At the r2SCAN meta-GGA level, Cu3VTe3Se (R3m) shows an rms displacement of Cu along c at 298 K of 0.121 Å, an rms displacement of Cu perpendicular to c at 298 K of 0.118 Å, an rms displacement of V along c at 298 K of 0.092 Å, an rms displacement of V perpendicular to c at 298 K of 0.088 Å, an rms displacement of Te along c at 298 K of 0.108 Å and an rms displacement of Te perpendicular to c at 298 K of 0.102 Å.
According to r2SCAN meta-GGA, Sr3Ge2B6O16 (P-1) has a root-mean-square displacement of boron atoms along a at 298 K of 0.073 Å, a square root of the b-axis mean-square displacement of B at 298 K of 0.075 Å, an rms displacement of B along c at 298 K of 0.071 Å, a root-mean-square displacement of oxygen atoms along a at 298 K of 0.084 Å, a square root of the b-axis mean-square displacement of O at 298 K of 0.091 Å and an rms displacement of O along c at 298 K of 0.086 Å.